Simulation summary

Within PET-OMat-S (machine-learned potential), Ti2CuAl (Pmmm) is found to have a B$_0$ of 114 GPa.
Li$_4$Cu$_2$AgAl (R$\bar{3}$m, no. 166) was studied in MACE-MPA-0 (machine-learned potential), where its volume equals 14.3 Å^3/atom.
Within GGA-PBE, GeSiCSn (Pmm2, no. 25) is found to have an E$_f$ of 0.43 eV/atom.
Within revPBE, Bi2TiAlO6 (P4/mmm) is found to have a density of states within about 0.2 eV of the Fermi energy of 0.330 states/eV per atom.
PbCdI4 (P3m1) was studied in PET-OMat-S+D3(BJ) (machine-learned potential), where its elastic stiffness coefficient c$_{44}$ equals 5.76 GPa and its Poisson's ratio from the Hill-averaged bulk and shear moduli equals 0.292.
vacancy-ordered double perovskite Cs$_2$TiCl$_6$ (at 6 GPa) was studied in GGA-PBEsol, where its lowest ω$_{opt}$(Γ) (< 0 if imaginary) equals 74.57 cm^-1.
Within PET-OMAD-S (machine-learned potential), MgInP2C2 (Pmm2) is found to have a volume of 16.9 Å^3/atom.
Nb7Cu6 (R-3m) was studied in SevenNet-0 (machine-learned potential), where its E$_f$ equals 0.01 eV/atom.